Computed values

Within DD-r2SCAN, the F-N pair (F<sub>O</sub>–N<sub>i</sub>) in baddeleyite-type HfO<sub>2</sub> (lowest-energy configuration for each charge state) (remark: the pair may not be bound; the supercell may bias an open shell's anisotropy; not checked against measurements) is found to have a slope of the formation energy with tensile biaxial strain in the (001) plane (charge +3, Fermi level at the valence band top) of -86 meV/% and a slope of the formation energy with tensile strain under uniaxial stress along [100] (charge +3, Fermi level at the valence band top) of 39 meV/%.
Within r2SCAN+rVV10 on r2SCAN geometries, Sn dissolved interstitially in a-SiCN:H with 39% H (E<sub>F</sub> at midgap) (remark: not checked against measurements; the glass is a bond-switching model; no lower charge was tried) is found to have a most stable charge state of 0.00 e.
Within HISS, the vacancy-vacancy pair (V<sub>O</sub>–V<sub>Si</sub>) in α-quartz O<sub>2</sub>Si in P3<sub>2</sub>21 (total spin moment of 0 μB in the +2 charge state and 1 μB in the +1 charge state, with a metastable structure in the +1 charge state) (remark: one charge is never the lowest (negative U); such barriers missed their lab check, and real ones can be far lower) is found to have a Marcus capture barrier (electron capture at charge +2) of 0.50 eV, a classical capture barrier from the configuration-coordinate curves (hole capture at charge +1) of 0.85 eV and a Marcus capture barrier (hole capture at charge +1) of 0.26 eV.
atomic Br adsorbed on bare Ru(0001) (coverage 0.99 per nm²) was studied in RPBE (remark: the same calculation in r2SCAN+rVV10 missed its lab check), where its adsorption energy (negative if bound) equals -3.19 eV and its adsorption energy (against half a free Br2 molecule) equals -2.07 eV.